tetragonal Nb5Te4(100)/rhombohedral MgB9N(10-11) contact
functional: r²SCAN+rVV10 with HSE06 band edges
remark: this method failed a lab check: a barrier's change between two metals on one substrate
n-type barrier height: 1.14 eV
p-type barrier height: 1.21 eV

cubic TiN(100) on top of monoclinic InTaO4(110)
functional: r²SCAN+rVV10
remark: this method failed a lab check: work of separation
work of separation W_sep: 1.55 J m⁻²

GaN with a Nd2O3 overlayer
functional: dielectric-dependent PBE0
remark: a learned potential made the glass; 4f levels left out
calculated band gap of the dielectric: 4.95 eV

ZnBe3Te4 in I-42m
functional: r²SCAN
formation enthalpy: -0.5 eV atom⁻¹

KNbO3/NaTaO3 heterojunction (substrate: SrTiO3(001))
functional: a dielectric-dependent hybrid + SOC
remark: this method failed a lab check: barrier for electrons
conduction band lineup (NaTaO3 measured from KNbO3): 1.13 eV

P21/m HfS3(001) on Pnna BiTaO4(010)
functional: r²SCAN+rVV10
work of separation W_sep: 0.254 J m⁻²
minimum interfacial distance: 3.36 Å
interfacial dipole: -0.124 eV

cubic CdSe(110) on top of tetragonal CsAuCl3(112)
functional: r²SCAN+rVV10 with HSE06 band edges
valence band lineup (CdSe measured from CsAuCl3): 0.573 eV
conduction band lineup (CdSe measured from CsAuCl3): 1.12 eV

RhSi/Si(110) interface
functional: r²SCAN
specific interface energy γi: 1.15 J m⁻²

CuGe2As3 in Cc
functional: r²SCAN+rVV10
formation enthalpy: -0.1 eV atom⁻¹

Fm-3m GdSb(100) on Fm-3m Cu(100), fit 4
functional: r²SCAN+rVV10
work of separation W_sep: 1.89 J m⁻²
minimum interfacial distance: 2.56 Å
contact potential difference Φ(GdSb) − Φ(Cu): -0.522 eV

bilayer with Bi2Te2Se on top of Bi2Te3
functional: r²SCAN+rVV10
interlayer binding energy per unit area: 14.0 meV/Å²
interlayer distance d: 3.58 Å

Ca2Sn3O8 in C2/m
functional: r²SCAN
mass per unit volume: 5.20 g/cm3
E_hull (compound itself excluded from the hull): 17 meV atom⁻¹
cohesive energy: 5.16 eV atom⁻¹

hexagonal ZnS(0001)A [4H polytype] on top of hexagonal MgTe(10-10)
functional: r²SCAN+rVV10
work of separation W_sep: 0.625 J m⁻²
minimum interfacial distance: 2.39 Å
interfacial dipole: -0.0427 eV

cubic YP(100) on top of orthorhombic BaPdS2(010)
functional: r²SCAN+rVV10
remark: this method failed a lab check: work of separation
work of separation W_sep: 0.534 J m⁻²

Fm-3m TiN(100) on F-43m GaP(110)
functional: r²SCAN+rVV10
remark: this method failed a lab check: work of separation
work of separation W_sep: 0.897 J m⁻²

P63/mmc Ho(0001) on P-3m1 Ni2In3(01-11)
functional: r²SCAN+rVV10
work of separation W_sep: 2.70 J m⁻²
minimum interfacial distance: 2.63 Å
contact potential difference Φ(Ho) − Φ(Ni2In3): -0.889 eV